Within HSE06 (partly with r2SCAN force constants) + T-matrix and Boltzmann transport, H on N's site in β-Si3N4 (space group P63/m) (2c (on the threefold axis) N site, charge -2, H relaxed off the site, like an interstitial beside a vacancy, no free-carrier scattering, 1e20 defects/cm³, 300 K, relaxation-time approximation) (remark: the same calculation in r2SCAN missed its lab check on dopants that give free carriers; the defect's scattering is probably a little low; this method makes the pure crystal's conductivity far too high; rough, as an atom is too loosely held to be harmonic) is found to have a phonon frequency at 50% thermal conductivity accumulation of 3.2 THz and a phonon MFP at 50% thermal conductivity accumulation of 340 nm.